- chalcopyrite AgAlTe2: Boltzmann equation in r2SCAN share of the lattice thermal conductivity that is tunnelling between modes at 300 K by the Boltzmann equation in r2SCAN 4.89 %, ratio of the best direction's lattice thermal conductivity to the worst's at 300 K by the Boltzmann equation in r2SCAN 1.05, lattice thermal conductivity in its worst direction at 300 K by the Boltzmann equation in r2SCAN 1.59 W/(m K), mean width of the phonons, as a share of their frequency, at 300 K by the Boltzmann equation in r2SCAN 2.55 %, mean lattice thermal conductivity at 300 K by the Boltzmann equation in r2SCAN 1.64 W/(m K)
- monoclinic Mn5PdS8 (space group #12): r²SCAN bulk modulus 76 GPa
- orthorhombic CaY2Ge4O12 (space group #67): MPB, on r2SCAN with the gap of HSE06 shortest wavelength at which a waveguide's dispersion is anomalous 608 nm
- hexagonal BaTl2 (space group #194), (20-23) surface plane: r2SCAN+rVV10 surface energy 0.69 J/m2
- GaSbS3 (space group Cmc21), (010) surface: r2SCAN+rVV10 surface energy 0.14 J/m2
- tetragonal Hg8In (space group #139), (631) surface plane: r2SCAN+rVV10 work function 4.25 eV
- tetragonal La2Cu2Sn (space group #127), (201) surface plane: r²SCAN surface energy 0.85 J/m2
- monoclinic Mg2BN2Br (space group #15): r²SCAN lattice thermal conductivity along a at 300 K by the Boltzmann equation in r2SCAN 4.77 W/(m K), lattice thermal conductivity along b at 300 K by the Boltzmann equation in r2SCAN 4.49 W/(m K), lattice thermal conductivity along c at 300 K by the Boltzmann equation in r2SCAN 4.09 W/(m K), free path beyond which half of the heat is carried at 300 K by the Boltzmann equation in r2SCAN 9.1 nm, mean lattice thermal conductivity with one isotope of each element at 300 K by the Boltzmann equation in r2SCAN 4.56 W/(m K), share of the heat-carrying phonons' scattering that is by four-phonon collisions at 300 K by the Boltzmann equation in r2SCAN 18.0 %